Formula	Space group	Method	Energy of formation [eV per atom]	measured
Mg4SnAs4	Cmcm	r²SCAN+rVV10	-0.5	-
Mg6NiFeO8	I4/mmm	r²SCAN+U	-2.6	-
RuO3 (ruthenium trioxide)	R-3c	r2SCAN	-0.8	-
NbCoSi2	Pbam	r2SCAN	-0.6	-
La6Zr3N10	C2/m	r2SCAN	-1.6	-
La7YGa8O24	Pm	HSE06	-2.8	-
Pm4C2O	R-3m	rev-vdW-DF2	-1.1	-
WTeSe	P6_3mc	r²SCAN+rVV10	-0.3	-
triclinic copper tungstate	P-1	r²SCAN+U+rVV10	-1.7	formation enthalpy = -1105 kJ/mol (298 K)
Mg3Mn2Ti5N10	P2_1/m	r2SCAN	-1.4	-
Zr3Ga2N2	R-3m	r2SCAN	-1.2	-
SrTe (strontium telluride)	P6_3/mmc	r²SCAN+rVV10	-1.8	-